DFT results

At the r²SCAN+rVV10 level, the potassium thorium sulfide K2ThS3 in #12 shows a magnetic moment of 0.00 Bohr magnetons per atom. At the DFT-LDA level, joséite-B (Bi4Te2S) shows a magnetic moment of 0.00 Bohr magnetons per atom. According to DFT (r2SCAN), the lanthanum copper germanide LaCu2Ge2 in #139 has a magnetic moment of 0.00 Bohr magnetons per atom. At the DFT (r2SCAN) level, PoO2 in Fm-3m shows a magnetic moment of 0.00 Bohr magnetons per atom. According to DFT (r2SCAN), low-temperature Co3Sn2 has a magnetic moment of 0.83 Bohr magnetons per atom. According to DFT (r2SCAN), the yttrium cobalt germanide YCo2Ge2 in #139 has a magnetic moment of 0.00 Bohr magnetons per atom. At the DFT (r2SCAN) level, Y2In2Te in R-3m shows a magnetic moment of 0.00 Bohr magnetons per atom. At the DFT (PBEsol) level, intermetallic LiRuIn2 in #225 shows a magnetic moment of 0.00 Bohr magnetons per atom. At the DFT (r2SCAN) level, the manganese scandium oxide Mn2ScO5 in #63 shows a magnetic moment of 0.00 Bohr magnetons per atom. At the r²SCAN+rVV10 level, the cesium aluminum oxide Cs3AlO3 in #14 shows a magnetic moment of 0.00 Bohr magnetons per atom. According to DFT (r2SCAN), the strontium cadmium iridium oxide Sr3CdIrO6 in #167 (remark: the magnetic order is undecided) has a magnetic moment of 0.09 Bohr magnetons per atom. At the DFT (r2SCAN) level, FeRh3 in P63/mmc shows a magnetic moment of 0.00 Bohr magnetons per atom. At the r²SCAN+rVV10 level, CuGeAsTe in #24 shows a magnetic moment of 0.00 Bohr magnetons per atom. At the hybrid DFT (HSE06) level, Tl4SiS4 in #14 shows a magnetic moment of 0.00 Bohr magnetons per atom. According to r²SCAN+D4, Y2Cu2Se in R-3m has a magnetic moment of 0.00 Bohr magnetons per atom. According to r²SCAN+rVV10, Sn4Sb2P in R-3m has a magnetic moment of 0.00 Bohr magnetons per atom.